Calculated properties

transition-state theory with Eckart tunneling on PW6B95-D3(BJ)//ωB97X-D3(BJ) predicts that gas-phase ligand exchange between SnCl4 and Al(CH3)3 to form Sn(CH3)Cl3 and Al(CH3)2Cl (remark: not checked against measurements; overstated, as the saddle lies below the reactants) has a log10 of the rate constant in cm³ molecule⁻¹ s⁻¹ (100 °C, high-pressure limit) of -13.9, a log10 of the rate constant in cm³ molecule⁻¹ s⁻¹ (200 °C, high-pressure limit) of -14.0, a log10 of the rate constant in cm³ molecule⁻¹ s⁻¹ (300 °C, high-pressure limit) of -14.1 and a log10 of the rate constant in cm³ molecule⁻¹ s⁻¹ (400 °C, high-pressure limit) of -14.1.
transition-state theory with Eckart tunneling on ωB97M-V//ωB97X-D3(BJ) predicts that gas-phase ligand exchange between AlH(CH3)2 and Si2H6 to form AlH2(CH3) and CH3SiH2SiH3 (remark: not checked against measurements) has a log10 of the rate constant in cm³ molecule⁻¹ s⁻¹ (100 °C, high-pressure limit) of -28.0, a log10 of the rate constant in cm³ molecule⁻¹ s⁻¹ (200 °C, high-pressure limit) of -25.2, a log10 of the rate constant in cm³ molecule⁻¹ s⁻¹ (300 °C, high-pressure limit) of -23.4 and a log10 of the rate constant in cm³ molecule⁻¹ s⁻¹ (400 °C, high-pressure limit) of -22.0.
transition-state theory with Eckart tunneling on CCSD(T)//ωB97X-D3(BJ) gives the gas-phase reaction HCl + SiH(OSiH3)3 → H2 + SiCl(OSiH3)3 (second reactant: a molecular model of a hydride; surface modeled: silica) (remark: not checked against measurements) a log10 of the rate constant in cm³ molecule⁻¹ s⁻¹ (100 °C, high-pressure limit) of -33.8, a log10 of the rate constant in cm³ molecule⁻¹ s⁻¹ (200 °C, high-pressure limit) of -29.5, a log10 of the rate constant in cm³ molecule⁻¹ s⁻¹ (300 °C, high-pressure limit) of -26.6 and a log10 of the rate constant in cm³ molecule⁻¹ s⁻¹ (400 °C, high-pressure limit) of -24.5.
transition-state theory with Eckart tunneling on PBE0-D3(BJ)//ωB97X-D3(BJ) predicts that the gas-phase protolysis MoOCl4 + (CH3)3CNH2 → MoO((CH3)3CNH)Cl3 + HCl (remark: the same calculation in ωB97M-V missed its lab check on rates) has a log10 of the rate constant in cm³ molecule⁻¹ s⁻¹ (100 °C, high-pressure limit) of -18.1, a log10 of the rate constant in cm³ molecule⁻¹ s⁻¹ (200 °C, high-pressure limit) of -17.5, a log10 of the rate constant in cm³ molecule⁻¹ s⁻¹ (300 °C, high-pressure limit) of -17.1 and a log10 of the rate constant in cm³ molecule⁻¹ s⁻¹ (400 °C, high-pressure limit) of -16.8.
transition-state theory with Eckart tunneling on ωB97M-V//ωB97X-D3(BJ) gives the homogeneous gas-phase reaction of MoO2Cl2 with SiH3N(CH3)2 producing MoO2(N(CH3)2)Cl with release of SiH3Cl (remark: not checked against measurements) a log10 of the rate constant in cm³ molecule⁻¹ s⁻¹ (100 °C, high-pressure limit) of -19.0, a log10 of the rate constant in cm³ molecule⁻¹ s⁻¹ (200 °C, high-pressure limit) of -18.4, a log10 of the rate constant in cm³ molecule⁻¹ s⁻¹ (300 °C, high-pressure limit) of -17.9 and a log10 of the rate constant in cm³ molecule⁻¹ s⁻¹ (400 °C, high-pressure limit) of -17.6.
transition-state theory with Eckart tunneling on PW6B95-D3(BJ)//ωB97X-D3(BJ) gives the gas-phase reaction Hf(CH3O)3Cp + SiH(NH2)3 → HfH(CH3O)2Cp + Si(NH2)3(OCH3) (second reactant: a molecular model of a hydride on nitride; surface modeled: silicon nitride) (remark: not checked against measurements; another of the model's groups binds in the highest saddle, which may lie too low; overstated, as the saddle lies below the reactants) a log10 of the rate constant in cm³ molecule⁻¹ s⁻¹ (100 °C, high-pressure limit) of -16.8, a log10 of the rate constant in cm³ molecule⁻¹ s⁻¹ (200 °C, high-pressure limit) of -17.0, a log10 of the rate constant in cm³ molecule⁻¹ s⁻¹ (300 °C, high-pressure limit) of -17.0 and a log10 of the rate constant in cm³ molecule⁻¹ s⁻¹ (400 °C, high-pressure limit) of -17.0.
transition-state theory with Eckart tunneling on PW6B95-D3(BJ)//ωB97X-D3(BJ) predicts that the gas-phase reaction MoOCl4 + Si(OH)(OSiH3)3 → MoO(OSi(OSiH3)3)Cl3 + HCl (second reactant: a molecular model of a lone silanol; surface modeled: silica) (remark: not checked against measurements) has a log10 of the rate constant in cm³ molecule⁻¹ s⁻¹ (100 °C, high-pressure limit) of -17.3, a log10 of the rate constant in cm³ molecule⁻¹ s⁻¹ (200 °C, high-pressure limit) of -17.2, a log10 of the rate constant in cm³ molecule⁻¹ s⁻¹ (300 °C, high-pressure limit) of -17.1 and a log10 of the rate constant in cm³ molecule⁻¹ s⁻¹ (400 °C, high-pressure limit) of -17.0.
transition-state theory with Eckart tunneling on r2SCAN-D4//ωB97X-D3(BJ) gives the vapor-phase conversion of SnCl4 and CH3 into SnCl3 and CH3Cl by an abstraction mechanism a log10 of the rate constant in cm³ molecule⁻¹ s⁻¹ (100 °C, high-pressure limit) of -16.0, a log10 of the rate constant in cm³ molecule⁻¹ s⁻¹ (200 °C, high-pressure limit) of -15.2, a log10 of the rate constant in cm³ molecule⁻¹ s⁻¹ (300 °C, high-pressure limit) of -14.7 and a log10 of the rate constant in cm³ molecule⁻¹ s⁻¹ (400 °C, high-pressure limit) of -14.4.
transition-state theory with Eckart tunneling on PW6B95-D3(BJ)//ωB97X-D3(BJ) predicts that the gas-phase reaction MoOF4 + Si(OOH)(OSiH3)3 → MoO(OOSi(OSiH3)3)F3 + HF (second reactant: a molecular model of a hydroperoxide; surface modeled: silica) (remark: not checked against measurements; another of the model's groups binds in the highest saddle, which may lie too low) has a log10 of the rate constant in cm³ molecule⁻¹ s⁻¹ (100 °C, high-pressure limit) of -20.4, a log10 of the rate constant in cm³ molecule⁻¹ s⁻¹ (200 °C, high-pressure limit) of -19.7, a log10 of the rate constant in cm³ molecule⁻¹ s⁻¹ (300 °C, high-pressure limit) of -19.2 and a log10 of the rate constant in cm³ molecule⁻¹ s⁻¹ (400 °C, high-pressure limit) of -18.8.
transition-state theory with Eckart tunneling on CCSD(T)//ωB97X-D3(BJ) gives the gas-phase silylation SiCl(CH3)3 + Si2H6 → CH3SiCl(CH3)SiH3 + SiH3CH3 (remark: not checked against measurements) a log10 of the rate constant in cm³ molecule⁻¹ s⁻¹ (100 °C, high-pressure limit) of -64.6, a log10 of the rate constant in cm³ molecule⁻¹ s⁻¹ (200 °C, high-pressure limit) of -54.2, a log10 of the rate constant in cm³ molecule⁻¹ s⁻¹ (300 °C, high-pressure limit) of -47.4 and a log10 of the rate constant in cm³ molecule⁻¹ s⁻¹ (400 °C, high-pressure limit) of -42.6.
transition-state theory with Eckart tunneling on PBE0-D3(BJ)//ωB97X-D3(BJ) gives the gas-phase reaction SiCl(CH3)3 + Si(OCH3)(OSiH3)3 → Si(CH3)3(OSi(OSiH3)3) + CH3Cl (second reactant: a molecular model of a methoxy group; surface modeled: silica) (remark: not checked against measurements; one step's saddle wasn't found in DFT) a log10 of the rate constant in cm³ molecule⁻¹ s⁻¹ (100 °C, high-pressure limit) of -49.6, a log10 of the rate constant in cm³ molecule⁻¹ s⁻¹ (200 °C, high-pressure limit) of -42.6, a log10 of the rate constant in cm³ molecule⁻¹ s⁻¹ (300 °C, high-pressure limit) of -37.9 and a log10 of the rate constant in cm³ molecule⁻¹ s⁻¹ (400 °C, high-pressure limit) of -34.6.
transition-state theory with Eckart tunneling on r2SCAN-D4//ωB97X-D3(BJ) gives the gas-phase ligand exchange Nb(CH3O)5 + Si2H6 → NbH(CH3O)4 + CH3OSiH2SiH3 (remark: not checked against measurements) a log10 of the rate constant in cm³ molecule⁻¹ s⁻¹ (100 °C, high-pressure limit) of -20.1, a log10 of the rate constant in cm³ molecule⁻¹ s⁻¹ (200 °C, high-pressure limit) of -19.2, a log10 of the rate constant in cm³ molecule⁻¹ s⁻¹ (300 °C, high-pressure limit) of -18.6 and a log10 of the rate constant in cm³ molecule⁻¹ s⁻¹ (400 °C, high-pressure limit) of -18.1.
transition-state theory with Eckart tunneling on PBE0-D3(BJ)//ωB97X-D3(BJ) predicts that the gas-phase ligand exchange Ir(acac)(cod) + SiH2Cl2 → Ir(cod)Cl + SiH2ClOC(CH3)(CHC(CH3)(O)) (acac: acetylacetonate, cod: 1,5-cyclooctadiene) (remark: not checked against measurements) has a log10 of the rate constant in cm³ molecule⁻¹ s⁻¹ (100 °C, high-pressure limit) of -24.7, a log10 of the rate constant in cm³ molecule⁻¹ s⁻¹ (200 °C, high-pressure limit) of -22.8, a log10 of the rate constant in cm³ molecule⁻¹ s⁻¹ (300 °C, high-pressure limit) of -21.6 and a log10 of the rate constant in cm³ molecule⁻¹ s⁻¹ (400 °C, high-pressure limit) of -20.7.
transition-state theory with Eckart tunneling on ωB97M-V//ωB97X-D3(BJ) predicts that the gas-phase ligand exchange Cu(Me-amd) + Al(CH3)3 → Cu(CH3) + Al(Me-amd)(CH3)2 (Me-amd: N,N'-dimethylacetamidinate) (remark: not checked against measurements; in ωB97M-V at 300 °C it's limited by collisions, so only an upper bound; overstated, as the saddle lies below the reactants) has a log10 of the rate constant in cm³ molecule⁻¹ s⁻¹ (100 °C, high-pressure limit) of -9.5, a log10 of the rate constant in cm³ molecule⁻¹ s⁻¹ (200 °C, high-pressure limit) of -9.4, a log10 of the rate constant in cm³ molecule⁻¹ s⁻¹ (300 °C, high-pressure limit) of -9.4 and a log10 of the rate constant in cm³ molecule⁻¹ s⁻¹ (400 °C, high-pressure limit) of -9.4.
transition-state theory with Eckart tunneling on CCSD(T)//ωB97X-D3(BJ) gives the formation of BCl2SiCl3 from BCl3 and SiCl2 via gas-phase insertion (remark: the same calculation in ωB97M-V missed its lab check on rates; may be far slower at low pressure) a log10 of the rate constant in cm³ molecule⁻¹ s⁻¹ (100 °C, high-pressure limit) of -15.8, a log10 of the rate constant in cm³ molecule⁻¹ s⁻¹ (200 °C, high-pressure limit) of -15.5, a log10 of the rate constant in cm³ molecule⁻¹ s⁻¹ (300 °C, high-pressure limit) of -15.2 and a log10 of the rate constant in cm³ molecule⁻¹ s⁻¹ (400 °C, high-pressure limit) of -15.0.
transition-state theory with Eckart tunneling on PBE0-D3(BJ)//ωB97X-D3(BJ) gives gas-phase ligand exchange between TiF4 and SiCl4 to form TiClF3 and SiCl3F (remark: not checked against measurements) a log10 of the rate constant in cm³ molecule⁻¹ s⁻¹ (100 °C, high-pressure limit) of -25.6, a log10 of the rate constant in cm³ molecule⁻¹ s⁻¹ (200 °C, high-pressure limit) of -23.1, a log10 of the rate constant in cm³ molecule⁻¹ s⁻¹ (300 °C, high-pressure limit) of -21.5 and a log10 of the rate constant in cm³ molecule⁻¹ s⁻¹ (400 °C, high-pressure limit) of -20.4.
transition-state theory with Eckart tunneling on PBE0-D3(BJ)//ωB97X-D3(BJ) predicts that the gas-phase ligand exchange TiBr4 + SiCl4 → TiBr3Cl + SiBrCl3 (remark: not checked against measurements) has a log10 of the rate constant in cm³ molecule⁻¹ s⁻¹ (100 °C, high-pressure limit) of -31.1, a log10 of the rate constant in cm³ molecule⁻¹ s⁻¹ (200 °C, high-pressure limit) of -27.6, a log10 of the rate constant in cm³ molecule⁻¹ s⁻¹ (300 °C, high-pressure limit) of -25.3 and a log10 of the rate constant in cm³ molecule⁻¹ s⁻¹ (400 °C, high-pressure limit) of -23.6.
transition-state theory with Eckart tunneling on ωB97M-V//ωB97X-D3(BJ) gives the gas-phase reaction Ru(cyclo[CHCHCHCHN])(EtCp) + Si(NH2)4 → Ru(EtCp)(NH2) + Si(NH2)3(cyclo[NCHCHCHCH]) (second reactant: a molecular model of an amino group; surface modeled: silicon nitride) (remark: not checked against measurements; in ωB97M-V at 300 °C it's limited by the products' separation, so only an upper bound) a log10 of the rate constant in cm³ molecule⁻¹ s⁻¹ (100 °C, high-pressure limit) of -35.2, a log10 of the rate constant in cm³ molecule⁻¹ s⁻¹ (200 °C, high-pressure limit) of -29.4, a log10 of the rate constant in cm³ molecule⁻¹ s⁻¹ (300 °C, high-pressure limit) of -25.7 and a log10 of the rate constant in cm³ molecule⁻¹ s⁻¹ (400 °C, high-pressure limit) of -23.5.
transition-state theory with Eckart tunneling on ωB97M-V//ωB97X-D3(BJ) predicts that the gas-phase reaction HF + Si(NH2)3 → H + SiF(NH2)3 (second reactant: a molecular model of a K centre, which is a threefold Si with an unpaired electron; surface modeled: silicon nitride) (remark: not checked against measurements) has a log10 of the rate constant in cm³ molecule⁻¹ s⁻¹ (100 °C, high-pressure limit) of -18.4, a log10 of the rate constant in cm³ molecule⁻¹ s⁻¹ (200 °C, high-pressure limit) of -17.3, a log10 of the rate constant in cm³ molecule⁻¹ s⁻¹ (300 °C, high-pressure limit) of -16.6 and a log10 of the rate constant in cm³ molecule⁻¹ s⁻¹ (400 °C, high-pressure limit) of -16.1.
transition-state theory with Eckart tunneling on r2SCAN-D4//ωB97X-D3(BJ) predicts that the gas-phase insertion Pt(CH3)2(cod) + SiF2 → Pt(SiF2CH3)(CH3)(cod) (cod: 1,5-cyclooctadiene) (remark: the same calculation in ωB97M-V missed its lab check on rates; overstated, as the saddle lies below the reactants; may be far slower at low pressure) has a log10 of the rate constant in cm³ molecule⁻¹ s⁻¹ (100 °C, high-pressure limit) of -9.5, a log10 of the rate constant in cm³ molecule⁻¹ s⁻¹ (200 °C, high-pressure limit) of -9.9, a log10 of the rate constant in cm³ molecule⁻¹ s⁻¹ (300 °C, high-pressure limit) of -10.7 and a log10 of the rate constant in cm³ molecule⁻¹ s⁻¹ (400 °C, high-pressure limit) of -11.4.
transition-state theory with Eckart tunneling on ωB97M-V//ωB97X-D3(BJ) predicts that the gas-phase reaction HfCp2Cl2 + SiH(OSiH3)3 → Hf(Si(OSiH3)3)CpCl2 + CpH (second reactant: a molecular model of a hydride; surface modeled: silica) (remark: not checked against measurements) has a log10 of the rate constant in cm³ molecule⁻¹ s⁻¹ (100 °C, high-pressure limit) of -50.7, a log10 of the rate constant in cm³ molecule⁻¹ s⁻¹ (200 °C, high-pressure limit) of -43.5, a log10 of the rate constant in cm³ molecule⁻¹ s⁻¹ (300 °C, high-pressure limit) of -38.7 and a log10 of the rate constant in cm³ molecule⁻¹ s⁻¹ (400 °C, high-pressure limit) of -35.4.
transition-state theory with Eckart tunneling on ωB97M-V//ωB97X-D3(BJ) gives gas-phase ligand exchange between InCl3 and SiH2Cl2 to form InHCl2 and SiHCl3 (remark: not checked against measurements) a log10 of the rate constant in cm³ molecule⁻¹ s⁻¹ (100 °C, high-pressure limit) of -24.8, a log10 of the rate constant in cm³ molecule⁻¹ s⁻¹ (200 °C, high-pressure limit) of -22.7, a log10 of the rate constant in cm³ molecule⁻¹ s⁻¹ (300 °C, high-pressure limit) of -21.3 and a log10 of the rate constant in cm³ molecule⁻¹ s⁻¹ (400 °C, high-pressure limit) of -20.3.
transition-state theory with Eckart tunneling on r2SCAN-D4//ωB97X-D3(BJ) predicts that the gas-phase reaction HF + Si(NH2)(OSiH3)3 → NH3 + SiF(OSiH3)3 (second reactant: a molecular model of an amino group on oxide; surface modeled: silicon oxynitride) (remark: not checked against measurements; overstated, as the saddle lies below the reactants) has a log10 of the rate constant in cm³ molecule⁻¹ s⁻¹ (100 °C, high-pressure limit) of -15.3, a log10 of the rate constant in cm³ molecule⁻¹ s⁻¹ (200 °C, high-pressure limit) of -15.1, a log10 of the rate constant in cm³ molecule⁻¹ s⁻¹ (300 °C, high-pressure limit) of -15.0 and a log10 of the rate constant in cm³ molecule⁻¹ s⁻¹ (400 °C, high-pressure limit) of -14.9.
transition-state theory with Eckart tunneling on PBE0-D3(BJ)//ωB97X-D3(BJ) gives the gas-phase reaction Si(CH3)3(N(CH3)2) + cyclo[NHSiH2NHSiH2] → Si(CH3)3(NHSiH2NHSiH2N(CH3)2) (second reactant: a molecular model of a silazane ring of two Si; surface modeled: silicon nitride) (remark: not checked against measurements; a structure keeps a stray imaginary mode) a log10 of the rate constant in cm³ molecule⁻¹ s⁻¹ (100 °C, high-pressure limit) of -23.3, a log10 of the rate constant in cm³ molecule⁻¹ s⁻¹ (200 °C, high-pressure limit) of -22.0, a log10 of the rate constant in cm³ molecule⁻¹ s⁻¹ (300 °C, high-pressure limit) of -21.1 and a log10 of the rate constant in cm³ molecule⁻¹ s⁻¹ (400 °C, high-pressure limit) of -20.5.
transition-state theory with Eckart tunneling on PBE0-D3(BJ)//ωB97X-D3(BJ) predicts that the gas-phase proton-transfer reaction SiHCl3 + (CH3)3CNH2 → SiCl3NHC(CH3)3 + H2 (remark: the same calculation in ωB97M-V missed its lab check on rates) has a log10 of the rate constant in cm³ molecule⁻¹ s⁻¹ (100 °C, high-pressure limit) of -32.3, a log10 of the rate constant in cm³ molecule⁻¹ s⁻¹ (200 °C, high-pressure limit) of -28.9, a log10 of the rate constant in cm³ molecule⁻¹ s⁻¹ (300 °C, high-pressure limit) of -26.6 and a log10 of the rate constant in cm³ molecule⁻¹ s⁻¹ (400 °C, high-pressure limit) of -25.0.
transition-state theory with Eckart tunneling on CCSD(T)//ωB97X-D3(BJ) predicts that the gas-phase addition MoO2F2 + HCHO → Mo(HCOO)(OH)F2 (remark: not checked against measurements; needs a change of spin, so may be far slower; may be far slower at low pressure; its basis overbinds saddles with such heavy atoms, so the barrier is probably too low) has a log10 of the rate constant in cm³ molecule⁻¹ s⁻¹ (100 °C, singlet path, high-pressure limit) of -40.1, a log10 of the rate constant in cm³ molecule⁻¹ s⁻¹ (200 °C, singlet path, high-pressure limit) of -35.2, a log10 of the rate constant in cm³ molecule⁻¹ s⁻¹ (300 °C, singlet path, high-pressure limit) of -31.8 and a log10 of the rate constant in cm³ molecule⁻¹ s⁻¹ (400 °C, singlet path, high-pressure limit) of -29.4.
transition-state theory with Eckart tunneling on PBE0-D3(BJ)//ωB97X-D3(BJ) predicts that the gas-phase reaction Si(CH3)2(N(CH3)2)2 + HOSiH2OSiH2OH → Si(CH3)2(N(CH3)2)(OSiH2OSiH2OH) + HN(CH3)2 (path: proton relay through the neighboring OH; second reactant: a molecular model of a pair of neighbouring silanols; surface modeled: silica) (remark: not checked against measurements; the direct proton transfer may be lower; a far lower saddle may exist) has a log10 of the rate constant in cm³ molecule⁻¹ s⁻¹ (100 °C, high-pressure limit) of -28.3, a log10 of the rate constant in cm³ molecule⁻¹ s⁻¹ (200 °C, high-pressure limit) of -26.4, a log10 of the rate constant in cm³ molecule⁻¹ s⁻¹ (300 °C, high-pressure limit) of -25.1 and a log10 of the rate constant in cm³ molecule⁻¹ s⁻¹ (400 °C, high-pressure limit) of -24.2.
transition-state theory with Eckart tunneling on PBE0-D3(BJ)//ωB97X-D3(BJ) predicts that the gas-phase ligand exchange SiHCl3 + SiH3N(CH3)2 → SiCl3N(CH3)2 + SiH4 (remark: not checked against measurements; part of the path wasn't followed, so the barrier may be higher) has a log10 of the rate constant in cm³ molecule⁻¹ s⁻¹ (100 °C, high-pressure limit) of -26.0, a log10 of the rate constant in cm³ molecule⁻¹ s⁻¹ (200 °C, high-pressure limit) of -23.9, a log10 of the rate constant in cm³ molecule⁻¹ s⁻¹ (300 °C, high-pressure limit) of -22.5 and a log10 of the rate constant in cm³ molecule⁻¹ s⁻¹ (400 °C, high-pressure limit) of -21.5.
transition-state theory with Eckart tunneling on PBE0-D3(BJ)//ωB97X-D3(BJ) gives the vapor-phase conversion of ZrF4 and CH3 into ZrF3 and CH3F by an abstraction mechanism (remark: not checked against measurements) a log10 of the rate constant in cm³ molecule⁻¹ s⁻¹ (100 °C, high-pressure limit) of -37.9, a log10 of the rate constant in cm³ molecule⁻¹ s⁻¹ (200 °C, high-pressure limit) of -32.4, a log10 of the rate constant in cm³ molecule⁻¹ s⁻¹ (300 °C, high-pressure limit) of -28.8 and a log10 of the rate constant in cm³ molecule⁻¹ s⁻¹ (400 °C, high-pressure limit) of -26.3.
transition-state theory with Eckart tunneling on PW6B95-D3(BJ)//ωB97X-D3(BJ) predicts that the vapor-phase conversion of AlF3 and SiH3 into AlF2 and SiH3F by an abstraction mechanism has a log10 of the rate constant in cm³ molecule⁻¹ s⁻¹ (100 °C, high-pressure limit) of -13.3, a log10 of the rate constant in cm³ molecule⁻¹ s⁻¹ (200 °C, high-pressure limit) of -13.2, a log10 of the rate constant in cm³ molecule⁻¹ s⁻¹ (300 °C, high-pressure limit) of -13.1 and a log10 of the rate constant in cm³ molecule⁻¹ s⁻¹ (400 °C, high-pressure limit) of -13.0.
transition-state theory with Eckart tunneling on PW6B95-D3(BJ)//ωB97X-D3(BJ) predicts that the gas-phase reaction Si(CH3)3(N(CH3)2) + Si(OH)3(Si(OH)3) → Si(CH3)3(Si(OH)3) + Si(OH)3(N(CH3)2) (second reactant: a molecular model of an oxygen vacancy, which is an Si-Si bond; surface modeled: silica) (remark: not checked against measurements; part of the path wasn't followed, so the barrier may be higher) has a log10 of the rate constant in cm³ molecule⁻¹ s⁻¹ (100 °C, high-pressure limit) of -33.1, a log10 of the rate constant in cm³ molecule⁻¹ s⁻¹ (200 °C, high-pressure limit) of -30.0, a log10 of the rate constant in cm³ molecule⁻¹ s⁻¹ (300 °C, high-pressure limit) of -28.0 and a log10 of the rate constant in cm³ molecule⁻¹ s⁻¹ (400 °C, high-pressure limit) of -26.5.
transition-state theory with Eckart tunneling on PBE0-D3(BJ)//ωB97X-D3(BJ) gives the gas-phase protolysis Cu(iPr-amd) + N2H4 → Cu(NH2NH) + HiPr-amd (HiPr-amd: N,N'-diisopropylacetamidine, iPr-amd: N,N'-diisopropylacetamidinate) (remark: the same calculation in ωB97M-V missed its lab check on rates; in ωB97M-V at 300 °C it's limited by the products' separation, so only an upper bound; overstated, as the saddle lies below the reactants; the pair may be trapped as a complex) a log10 of the rate constant in cm³ molecule⁻¹ s⁻¹ (100 °C, high-pressure limit) of -18.0, a log10 of the rate constant in cm³ molecule⁻¹ s⁻¹ (200 °C, high-pressure limit) of -15.9, a log10 of the rate constant in cm³ molecule⁻¹ s⁻¹ (300 °C, high-pressure limit) of -14.5 and a log10 of the rate constant in cm³ molecule⁻¹ s⁻¹ (400 °C, high-pressure limit) of -13.5.